Calculated properties

Si(110) surface with all other sites capped by H, band of the twist of SiH2 bonded to Ge and Si (mixed with the rock of SiH3 bonded to Si; one mode per cell) at the reacting site after the step Si2H6(g) → Si2H5* + H* (at two bonded surface atoms (bare Si and bare Ge)), 1.3 nm² cell | GGA-PBEsol (remark: the product may have lower forms) | harmonic vibrational frequency: 660 cm^-1
HfZrO4 in Pc, monoclinic, N_O-Y_Zr, polar orthorhombic phase, Hf and Zr in alternate (001) planes, charge 0, at a 3-fold site of O, C1 symmetry, local vibrational mode: the only one | r²SCAN (remark: its lab check passed, but had no case like this; may lie within the host's longitudinal optical band) | Δω_harm (¹⁴N → ¹⁵N at the defect N): -14.8 cm^-1 | harmonic wavenumber shift Δν for ¹⁸O-for-¹⁶O substitution at one oxygen atom 1.55 Å from the defect's nitrogen: -10.6 cm^-1
CCHCHCCO(a) → CCHCHC(a) + CO(a) on the platinum (111) surface | rev-vdW-DF2 (remark: this method missed its lab check) | intrinsic activation energy of the surface step, from the adsorbed reactant: 0.77 eV
HfO2/SiO2 (IL)/Si(001), Si atom (bonded to 1 H at 1.60 Å, 2 O at 1.67 to 1.75 Å and 2 Si at 2.32 to 2.38 Å; bonded to the added H; 0.5 Å into the Si from the Si/SiO2 interface at the channel's upper face) at interstitial H (charge -1; 0.9 Å into the Si from the Si/SiO2 interface at the channel's upper face) in a stack | PBEsol ΔSCF on HSE06 geometries (remark: atoms' shifts narrowly missed their lab check; one small model of the interface; the frozen core made Si's shifts 12% too large in test molecules) | Si 2p core-level shift relative to the mean binding energy inside defect-free Si: 0.59 eV | Si 2p initial-state shift with respect to the average binding energy in the interior of the silicon without the defect: 0.04 eV | Si 2p BE shift due to core-hole screening, relative to the mean line inside the Si in the absence of the defect: 0.55 eV
OH-functionalized amorphous SiO2 (4.1 groups/nm²), reaction O-H* + O-Ge(OH)3* → (O)2Ge(OH)2* + H2O (condensation; following O-H* + GeCl4 → O-GeCl3* + HCl and then O-GeCl3* + H2O → O-GeCl2(OH)* + HCl and then O-GeCl2(OH)* + H2O → O-GeCl(OH)2* + HCl and then O-GeCl(OH)2* + H2O → O-Ge(OH)3* + HCl; the grafted Ge is bonded to one O of the surface), 1.45 nm² cell | rev-vdW-DF2//r2SCAN+rVV10 (remark: not checked against measurements; one patch of a glass that a learned potential made) | energy barrier: 0.60 eV
non-crystalline In–Ga–Zn oxide with [In]:[Ga]:[Zn] = 2:3:1, Ga atom (bonded to 4 O; to 5 O without the defect; 3.00 Å from the defect) at interstitial H (charge -1; as H on metal; nearest metals In at 1.9 Å, In at 2.0 Å, Ga at 3.0 Å, Ga at 3.2 Å and In at 3.4 Å) | r²SCAN (remark: not checked against measurements; a learned potential made the glass; the structure isn't a minimum in HSE06; usually not the lowest form at this charge; without the cell's charged background, about 0.2 eV higher per unit of positive charge; with the core hole its sign may differ) | Ga 1s binding energy shift without final-state effects, relative to the Ga average in the defect-free film: 0.46 eV | defect-induced initial-state shift in the Ga 1s binding energy of the same atom: 0.11 eV
beta-Si3N4, C_Si-Ti_Si, in its lowest form at each charge | HSE (remark: the supercell may bias an open shell's anisotropy; not checked against measurements) | lowest eigenvalue of the elastic dipole tensor in charge state +1, with the Fermi level at the VBM (positive for lattice expansion): -5.0 eV | P2 (principal elastic dipole components ordered P1 ≤ P2 ≤ P3, positive = expansive), q = +1, EF = E_VBM: -2.9 eV | highest principal component of the elastic dipole tensor, P_max (charge state +1, Fermi level at the valence band maximum, positive for expansion of the host): 16.4 eV
monoclinic HfO2 in P21/c, vacancy of Hf next to a vacancy of O, on the O site with 3 Hf neighbours at a mean 2.08 Å, net spin 0 μB at charge -2 and 1 μB at charge -3, in a metastable form at charge -2 | HISS (remark: the host also self-traps holes; such values missed their lab check) | vertical emission energy for radiative capture of a hole by the defect in charge state -3: 4.30 eV
AlN(10-10), with one OH on each top Al and one H on each top N, after adsorbing 8.6 HCl per nm², 0.93 nm² cell | rev-vdW-DF2//r2SCAN+rVV10 (remark: a rebuilt layer, which a real surface needn't reach; the starting surface has a lower form) | surface-modification-induced change in vacuum level relative to the electrostatic potential at the slab center: 0.62 eV
clean Si(001)-2×1 with −3.0% in-plane biaxial strain, neutral Bi atom on Si's site, 2.22 nm² cell | r2SCAN+rVV10 (remark: this method missed its lab check; may include the trapping of the dopant's carrier) | E_seg, 9th → 1st (outermost) layer (negative if favorable): -2.51 eV | segregation energy from the ninth to the second atomic layer, negative if favourable: -0.78 eV | segregation energy to the 3rd atomic layer from the 9th, between the dimer rows (negative = energetically favored): -0.47 eV | third-layer segregation energy under a dimer row, referenced to the ninth layer, negative if favourable: -0.36 eV | segregation energy from the ninth to the fourth atomic layer (between the dimer rows), negative if favourable: -0.42 eV | segregation energy to the 4th atomic layer from the 9th, under a dimer row (negative = energetically favored): -0.25 eV
4H-SiC(0001) with all other sites capped by H, reaction H(g) + NH2* → NH* + H2(g) (abstraction by a radical) at a surface Si atom, a neighbouring Si bears H, 0.98 nm² cell | RPBE//r2SCAN+rVV10 (remark: r2SCAN+rVV10 missed its lab check on barriers) | activation barrier from the adsorbed state: 0.49 eV | transition state energy with respect to the isolated reactants: 0.57 eV | energy barrier of the reverse surface reaction, from adsorbed products: 0.37 eV | overall energy barrier including desorption (largest rise from any state to a later one): 0.57 eV
baddeleyite (ZrO2), point defect Sc_Zr, charge 0, spin 1/2, about C1 symmetry | r2SCAN on HSE06 geometries (remark: a lower, rearranged state exists) | net spin magnetization summed over all O sites: 1.05 electrons | net spin magnetization summed over all Sc sites: -0.01 electrons | net spin magnetization summed over all Zr sites: -0.04 electrons
AlH2I(ads) → AlH2(ads) + I(ads) on Al-terminated NiAl(100) | rev-vdW-DF2 | aluminum-iodine distance in the activated complex (bond being broken): 3.13 angstrom | ν‡ (magnitude of the imaginary frequency, fixed slab): 8 cm^-1 | net Bader charge of the adsorbate at the transition state: -1.54 e | ZPE correction to Ea,fwd: 0.00 eV
TaN in P-62m, hexagonal, point defect Sc_Ta, the lowest of the inequivalent sites, rich limits set by the pure elements or spontaneous vacancies, ignoring other compounds | RPBE on r2SCAN geometries (remark: not checked against measurements; may not be converged with the cell's size) | solution energy of Sc under Ta-rich conditions, relative to bulk Sc: -1.85 eV | solution energy of Sc under N-rich conditions, relative to bulk Sc: -3.81 eV
MoSi2 in I4/mmm, Re migration by the interstitial mechanism | r²SCAN (remark: not checked against measurements; may not be converged with the cell's size) | formation energy of the highest transition state for Re migration, referenced to bulk Re: 9.01 eV
a-InGaZnO4 with 6.9 surface OH sites per nm², band of the O-H stretch of hydrogen-bonded OH bonded to In and Zr (one mode per cell) at the reacting site before the step O-ZrCl3* + H2O → O-ZrCl2(OH)* + HCl (earlier: ZrCl4 binds at O-H and loses Cl as HCl), 1.2 nm² cell | GGA-PBEsol (remark: such values missed their lab check in r2SCAN+rVV10; one small patch, and a learned potential made the glass; other bonds also changed, which the equation doesn't show) | harmonic vibrational frequency: 1773 cm^-1
C in Fd-3m, cubic, arsenic diffusing interstitially, path: the lowest for long-range travel, charge -1 | DD-r2SCAN (remark: a change of spin could lower the barrier; a rival form or path lies close; the same calculation in r2SCAN missed its lab check) | ΔVm (> 0 if the migration barrier rises under compression): 2.0 Å³ | lowest slope of migration energy vs. tensile biaxial strain in the (001) plane among hop orientations: -317 meV/% | biaxial strain sensitivity of the activation energy for migration, (001) plane, tension positive, signed maximum over orientations: 28 meV/% | minimum strain derivative of the migration barrier over orientations, uniaxial stress along [110] (tensile strain positive): -494 meV/% | (∂Em/∂ε)_max over orientations, uniaxial stress along [110], tension positive: 240 meV/%
zinc-blende GaSb in F-43m, Ga on Sb's site next to Ga on Sb's site, in its lowest form at each charge | HSE (remark: the pair may not be bound; an unsure charge correction; not checked against measurements) | relaxation volume for q = -3, EF at the VBM: -12.5 Å³ | relaxation volume (charge state -3, electron reservoir at the CBM): -86.1 Å³
SiH3 on the Si-terminated IrSi(011) surface (axes b < a < c) with a precoverage of 8.9 Cl per nm², 1.57 nm² cell | optB88-vdW//rev-vdW-DF2 (remark: the same calculation in rev-vdW-DF2 missed its lab check on clean surfaces) | formation energy referenced to gas-phase SiH4 and H2: -0.96 eV
the reaction Rh(acac)(cod)* → Rh(cyclo[CH2CH2CHCHCH2CHCHCH])(acac)* + H* on Rh(100), acac: acetylacetonate, cod: 1,5-cyclooctadiene | harmonic transition-state theory on r2SCAN+rVV10//rev-vdW-DF2 (remark: the same calculation in rev-vdW-DF2 missed its lab check on barriers) | log10 kf(200 °C) in s⁻¹: 9.1 | log10 kf(300 °C) in s⁻¹: 9.7 | log10 kf(400 °C) in s⁻¹: 10.2 | base-10 logarithm of the per-site reverse rate constant in s⁻¹ at 300 °C and unit coverages: 5.0 | log10 of the reaction probability per incident gas molecule at 300 °C: 0.0
dissociative step H2* → 2 H* on the Ru(0001) slab precovered to 1.9 hfac nm⁻², 1.59 nm² cell, hfac: hexafluoroacetylacetonate | rev-vdW-DF2 (remark: this method missed its lab check on clean surfaces' barriers; the clean surface's value is doubtful; the clean surface's cell may differ in width) | coverage-induced shift of the transition-state energy from its clean-surface value, both relative to the gas phase: 0.00 eV
bare Cu(100) surface, Si atom (in SiH3; bonded to 3 H, and to 4 Cu of the surface; one of 2 alike) of reacted Si2H6 (split into 2 × SiH3 (on Cu)), coverage 0.99 per nm² | r2SCAN ΔSCF on r2SCAN+rVV10 geometries (remark: its lab check passed, but had no case like this; other products may be lower) | BE(Si 2p3/2) relative to the Fermi edge with single-line experimental calibration: 99.97 eV
amorphous In-Ga-Zn oxide (In:Ga:Zn = 5:1:6), O atom (bonded to 1 Ga and 2 Zn; 3.53 Å from the defect) at interstitial H (charge -1; as a hydroxyl; nearest metals Zn at 2.3 Å, In at 2.5 Å, Ga at 2.8 Å, In at 3.0 Å and Zn at 3.2 Å) | HSE06 on r2SCAN geometries (remark: such values missed their lab check; a learned potential made the glass; it may ionize in a larger cell; metals trap two of the electrons, and in HSE06 such forms are almost never as stable as charge +1; includes a lasting rearrangement of the glass) | C_Q (e²qQ/h) of ¹⁷O: -2.43 MHz
Ta in Im-3m, cubic, substitutional Ti on the Ta site at the 1/2⟨111⟩ 71° mixed dislocation, Burgers vector 1/2⟨111⟩, line along ⟨111⟩, glide plane (110), one defect per 8.5 Å of line | GGA-PBEsol | distance between Ti and its closest neighboring atom in the bulk: 2.84 angstrom | q_Löwdin(Ti), bulk: 0.39 e
HfSiO4 in I41/amd, tetragonal, point defect Ti_Hf, charge -2, spin 1, about Cs symmetry, nucleus: Si with 4 O at 1.60 to 1.63 Å, 3.53 Å from the atom with the most spin | r2SCAN on HSE06 geometries (remark: the isotropic part lacks core polarization) | ²⁹Si isotropic hyperfine coupling constant: -4.29 MHz | ²⁹Si anisotropic HFCC A_aniso (A∥ = A_iso + 2A_aniso): 0.40 MHz
MgZnO2 (Pmc21) with Sb on 12.5% of the Zn sites (2.6×10²¹ cm⁻³), ordered alloy, periodic array of neutral dopants, at the undoped r2SCAN lattice, site symmetry m, no spin-orbit coupling | HSE06 on r2SCAN geometries (remark: not checked against measurements; the host is distorted throughout the cell; another form is close in energy, and other methods may prefer it; the conduction band edge is ill-defined) | spin-down (minority) shift on doping of the lowest branch of the split conduction band edge: -2.631 eV | minority-spin spectral weight of the lowest CBM sublevel: 37 % | minority-spin CB edge shift (doped − undoped), second-lowest split level: 0.872 eV | share of the conduction-band-edge spectral weight in its second-lowest split component (minority spin): 60 %
amorphous In-Ga-Zn oxide (In:Ga:Zn = 3:1:1), In atom (bonded to 4 O at 2.01 to 2.08 Å), defect-free, quenched sample 5 | HSE06 on r2SCAN geometries (remark: such values missed their lab check, which had only other elements; a learned potential made the glass) | C_Q(¹¹⁵In): 267 MHz
beta-Ga2O3 in C2/m, Li on Ga's site next to Ti on Ga's site, charge +1, spin 1, on the Ga site with 4 O at a mean 1.84 Å and the Ga site with 6 O at a mean 2.00 Å, about C1 symmetry, nucleus: O with 2 Ga at 1.89 to 2.01 Å and 1 Li at 1.95 Å, 3.06 Å from the atom with the most spin | HSE | oxygen-17 hyperfine interaction tensor eigenvalue closest to zero: 29.5 MHz | intermediate-magnitude principal value of the ¹⁷O hyperfine tensor: 30.6 MHz | largest-magnitude principal value of the ¹⁷O hyperfine tensor: -154 MHz | core spin-polarisation contribution to A_iso(¹⁷O): 52.5 MHz
bare Co(0001), reaction BCl3 → BCl2* + Cl* (dissociative adsorption), 0.84 nm² cell | RPBE//r2SCAN+rVV10 (remark: r2SCAN+rVV10 missed its lab check on barriers) | activation barrier from the adsorbed state: 0.07 eV | transition state energy with respect to the isolated reactants: 0.14 eV | reverse reaction barrier: 0.54 eV | overall reaction barrier, maximum energy rise from any state to a subsequent state: 0.14 eV
cubic Sc2O3 in Ia-3, cubic, Mg_Sc-V_O, in its lowest form at each charge | DD-r2SCAN (remark: not checked against measurements) | lowest eigenvalue of the elastic dipole tensor in charge state +1, with the Fermi level at the VBM (positive for lattice expansion): -3.1 eV | P2 (principal elastic dipole components ordered P1 ≤ P2 ≤ P3, positive = expansive), q = +1, EF = E_VBM: -0.4 eV | highest principal component of the elastic dipole tensor, P_max (charge state +1, Fermi level at the valence band maximum, positive for expansion of the host): 2.0 eV
zinc-blende BN, H_i-H_i, charge +1, spin 1/2, about C3v symmetry, nucleus: H with 1 B at 1.31 Å, part of the defect and with the most spin | HSE (remark: this charge is never the stable one) | ¹H principal hyperfine coupling constant (smallest in magnitude): 857 MHz | ¹H principal hyperfine coupling constant (intermediate in magnitude): 857 MHz | largest-magnitude principal value of the ¹H hyperfine tensor: 941 MHz
TiN in Fm-3m, cubic, solute In atoms, rich limits set by the pure elements or spontaneous vacancies, ignoring other compounds | RPBE on r2SCAN geometries (remark: not checked against measurements) | equilibrium interstitial diffusion activation energy Q in the Ti-rich limit, measured from its lowest-energy site: 10.33 eV | equilibrium interstitial diffusion activation energy Q in the N-rich limit, measured from its lowest-energy site: 12.10 eV